DFT results

Q: What does ωB97M-V with measured sublimation enthalpies give for the reaction Mo((CH3)3CN)2(N(CH3)2)2(g) + 6 H2O2(g) → Mo(s) + 12 CO(g) + 21 H2(g) + 2 N2(g) (remark: this method missed its lab check)?
A: The reaction enthalpy at 298 K is -3.94 eV.